Simulation summary

wurtzite CdS [P63mc], Si on S's site / DD-RSH-CAM / d_NN(Si–Cd) at q = -1 2.51 Å / silicon displacement from the lattice site in the -1 charge state 0.08 Å / d_NN(Si–Cd) at q = -2 2.47 Å / silicon displacement from the lattice site in the -2 charge state 0.04 Å